DFT results

According to HSE06 hybrid DFT, Pt7In (space group Fm-3m) (same cell size and shape as Hg7In) has a calculated band gap of 0.00 eV.